Crystal & System & Method & Remark & Lower limit of the common logarithm of the Ru(0001)-to-SiO$_2$ uptake-rate ratio at 250 °C & Lower limit of the common logarithm of the Ru(0001)-to-SiO$_2$ uptake-rate ratio at 350 °C & Upper limit of the log10 uptake-rate ratio Ru(0001)/SiO$_2$ at 250 °C & Upper limit of the log10 uptake-rate ratio Ru(0001)/SiO$_2$ at 350 °C \\
\hline
clean Ru(0001) surface versus an a-SiO$_2$ surface with 4.1 OH groups per nm² & initial uptake of tricarbonyl(trimethylenemethane)ruthenium with no inhibitor, P$_{prec}$ = 10 Pa & transition-state theory on optB88-vdW//r2SCAN+rVV10 (no better than guessing on published processes) & r2SCAN+rVV10 missed its lab check on sticking probabilities; first steps on ideal surfaces, not a film's selectivity; one patch of a glass that a learned potential made; the limits are for a further step that takes 1 s or no time; the reference surface relaxed to a lower form; the slab has a lower form; this approach missed its lab check on selectivity; uptake on Ru(0001) may be too high & 4.7 & 4.8 & 6.9 & 8.7 \\